First-principles data

compound & space group & case & theory & remark & result \\
\hline
PdGeO4 & C2/m & Ge vacancy & r²SCAN+rVV10 with HSE06 band edges & - & unpaired electrons (charge +2) 0.00; unpaired electrons (charge +1) 1; unpaired electrons (charge -3) 1 \\
La4PtAu3 & Pmm2 & (001) surface, ending in La over Au & r²SCAN & - & work function 2.70 eV \\
sulvanite Cu3NbTe4 & P-43m & N on Te's site & r²SCAN+rVV10 with HSE06 band edges & - & transition level above valence band (0/-1) 0.09 eV; transition level below conduction band (0/-1) 1.43 eV \\
(001)-oriented IrLaAs surface & I4₁md & terminated by half a layer of La, with Ir beneath & r²SCAN & - & work function 2.46 eV \\
(201̄)-oriented Ga₄Cu₂Sr₃ surface & C2/m & Sr-terminated, with Cu beneath & r²SCAN & - & work function 2.61 eV \\
(010)-oriented Al₂Ba₃S₆ surface & C2/c & Ba-terminated, with 2 S beneath & r²SCAN+rVV10 & - & surface energy 0.61 J/m2 \\
(001)-oriented SnGa₄Sb₂Se surface & I4̄2m & terminated by half a layer of Sb, with 2 Ga beneath & r²SCAN+rVV10 & - & tensile surface stress averaged over directions 0.8 N/m \\
(101)-oriented ScCu₂O₄ surface & I4₁/a & O-terminated, with ScO beneath, from the bulk band edges & HSE & - & ionization energy 6.66 eV \\
MgAg₂SiS₄ & I4̄ & S vacancy & r²SCAN with HSE06 band edges & - & zero phonon line (electron capture at charge +2) 1.65 eV; relaxation energy (electron capture at charge +2) 0.70 eV; mean phonon energy (electron capture at charge +2) 34 meV; lower bound on the Huang Rhys factor (electron capture at charge +2) 20.7; classical barrier to nonradiative capture (electron capture at charge +2) 0.33 eV; emission peak if radiative (electron capture at charge +2) 0.96 eV \\
Bi2(SeO3)3 & P21/c & Sn on Bi's site, site 4e at 0.33 0.13 0.69 & r²SCAN with HSE06 band edges & - & zero phonon line (electron capture at charge 0) 2.74 eV; relaxation energy (electron capture at charge 0) 1.39 eV; mean phonon energy (electron capture at charge 0) 49 meV; lower bound on the Huang Rhys factor (electron capture at charge 0) 28.0; classical barrier to nonradiative capture (electron capture at charge 0) 0.33 eV; emission peak if radiative (electron capture at charge 0) 1.35 eV \\
Sn(IO₃)₄ (tin(IV) iodate) & P1̄ & Sb on the Sn site & r²SCAN+rVV10 with HSE06 band edges & - & zero phonon line (hole capture at charge -1) 2.82 eV; relaxation energy (hole capture at charge -1) 0.96 eV; mean phonon energy (hole capture at charge -1) 63 meV; lower bound on the Huang Rhys factor (hole capture at charge -1) 15.1; classical barrier to nonradiative capture (hole capture at charge -1) 0.89 eV; emission peak if radiative (hole capture at charge -1) 1.86 eV \\
Ti₅Si₃ (pentatitanium trisilicide) & P6₃/mcm & dilute solid solution of lanthanum & r²SCAN & it replaces Ti & heat of solution at saturation 2.28 eV; change of volume 16.0 Å³ per solute atom \\